DFT results

Task: estimate the DFT (r2SCAN) result for Ag3AsSe4 (Pmn21, #31).
Answer: electron-phonon coupling λ with 0.1 holes per atom in r2SCAN 0.62, logarithmic mean energy of the phonons that couple with 0.1 holes per atom in r2SCAN 7.0 meV, superconducting temperature by anisotropic theory with 0.1 holes per atom in r2SCAN 2.0 K and superconducting temperature with 0.1 holes per atom in r2SCAN 1.8 K

Task: estimate the DFT (r2SCAN) result for Hg3SeS2 (Cc, #9).
Answer: electron-phonon coupling λ with 0.1 holes per atom in r2SCAN 0.21, logarithmic mean energy of the phonons that couple with 0.1 holes per atom in r2SCAN 6.3 meV, superconducting temperature by anisotropic theory with 0.1 holes per atom in r2SCAN 0.0 K and superconducting temperature with 0.1 holes per atom in r2SCAN 0.0 K

Q: What does DFT (r2SCAN) give for AgSCN (R3m)?
A: The electron-phonon coupling λ with 0.1 holes per atom in r2SCAN is 0.33, the logarithmic mean energy of the phonons that couple with 0.1 holes per atom in r2SCAN is 7.6 meV, the superconducting temperature by anisotropic theory with 0.1 holes per atom in r2SCAN is 0.1 K and the superconducting temperature with 0.1 holes per atom in r2SCAN is 0.0 K.

Q: What does DFT (r2SCAN) give for chalcopyrite BeSnAs2?
A: The electron-phonon coupling λ with 0.1 holes per atom in r2SCAN is 0.40, the logarithmic mean energy of the phonons that couple with 0.1 holes per atom in r2SCAN is 22.5 meV, the superconducting temperature by anisotropic theory with 0.1 holes per atom in r2SCAN is 0.8 K and the superconducting temperature with 0.1 holes per atom in r2SCAN is 0.8 K.

Q: What does DFT (r2SCAN) give for Li3HoP2 (P-3m1, #164)?
A: The electron-phonon coupling λ with 0.1 holes per atom in r2SCAN is 0.23, the logarithmic mean energy of the phonons that couple with 0.1 holes per atom in r2SCAN is 25.7 meV, the superconducting temperature by anisotropic theory with 0.1 holes per atom in r2SCAN is 0.0 K and the superconducting temperature with 0.1 holes per atom in r2SCAN is 0.0 K.

Q: What does DFT (r2SCAN) give for CuGaGeTe4 (I-4, #82)?
A: The electron-phonon coupling λ with 0.1 holes per atom in r2SCAN is 0.32, the logarithmic mean energy of the phonons that couple with 0.1 holes per atom in r2SCAN is 8.4 meV, the superconducting temperature by anisotropic theory with 0.1 holes per atom in r2SCAN is 0.0 K and the superconducting temperature with 0.1 holes per atom in r2SCAN is 0.0 K.

Q: What does DFT (r2SCAN) give for AgCuInGaTe4 (I-4, #82)?
A: The electron-phonon coupling λ with 0.1 holes per atom in r2SCAN is 0.24, the logarithmic mean energy of the phonons that couple with 0.1 holes per atom in r2SCAN is 7.5 meV, the superconducting temperature by anisotropic theory with 0.1 holes per atom in r2SCAN is 0.0 K and the superconducting temperature with 0.1 holes per atom in r2SCAN is 0.0 K.

Task: estimate the DFT (r2SCAN) result for Ag2CdGeS4 (I-42m, #121).
Answer: electron-phonon coupling λ with 0.1 holes per atom in r2SCAN 0.44, logarithmic mean energy of the phonons that couple with 0.1 holes per atom in r2SCAN 9.7 meV, superconducting temperature by anisotropic theory with 0.1 holes per atom in r2SCAN 0.7 K and superconducting temperature with 0.1 holes per atom in r2SCAN 0.6 K